Calculations on SiN(CH3)2* + H* → HN(CH3)2* + Si* on CoSi2 (111), Si-terminated surface with optB88-vdW//rev-vdW-DF2 (remark: the same calculation in rev-vdW-DF2 missed its lab check) yield an ETS − EIS, with the reactants adsorbed separately as the initial state of 1.05 eV.

Calculations on the gas-phase reaction C2H6 → C2H5 + H with a collision-limit estimate on ωB97M(2)//PBE0-D3(BJ) with Lindemann falloff (remark: not checked against measurements) yield a log10(k_max / s⁻¹) at 300 °C in 100 Pa N2, with k_max an upper bound on the rate constant of -21.1.

With HSE06 (relaxed in HSE06), we obtain for interstitial molecular O2 in amorphous gallium zinc oxide (Ga:Zn = 1:2) (site next to a void, relaxing at q = 0 to triplet O2 with no O–metal bonds) (remark: a learned potential made the glass; not checked against measurements, and a related check on crystals missed; one site in one model; includes a lasting rearrangement of the glass) a (0/2-) charge transition level below the CBM of 0.61 eV, a (0/-) charge transition level below the CBM of 0.74 eV and a (-/2-) charge transition level below the CBM of 0.48 eV.

With rev-vdW-DF2, we obtain for CH3C(CH)O* dissociation to CH3C(C)O* + H* at the (111) surface of nickel (remark: this method missed its lab check) an ETS − EIS, with the adsorbed reactant as initial state of 0.61 eV.